According to DFT (r2SCAN), a vacant Si site near the interface of SiO2 on 4H-SiC(11-20) (4H-SiC side of interface 1, 0.7 Å deep, C_3O_1 site) (remark: one site in one model; a metastable level in HSE06; the defect moves or rebonds away from this site; includes a wider rearrangement of the stack; the same calculation in HSE06 missed its lab check) has a thermodynamic transition level ε(+1/0) relative to the 4H-SiC valence band maximum of 2.35 eV. According to hybrid DFT (HSE06), Si substituting for C close to the interface between Al2O3 and 4H-SiC(0001) (3.2 Å inside 4H-SiC from interface 2, where its C face (000-1) meets Al2O3, site bonded to 4 Si) (remark: one site in one model; a metastable level; this method missed its lab check) has a thermodynamic transition level ε(0/-1) relative to the 4H-SiC valence band maximum of 2.93 eV, a 0/-1 ionization level below the CBM of 4H-SiC of 0.20 eV, a (0/-1) charge transition level above the a-Al2O3 VBM of 5.45 eV, a conduction band minimum of amorphous Al2O3 minus the (0/-1) charge transition level of -0.01 eV, a thermodynamic transition level ε(-1/-2) relative to the 4H-SiC valence band maximum of 1.85 eV and a -1/-2 ionization level below the CBM of 4H-SiC of 1.29 eV.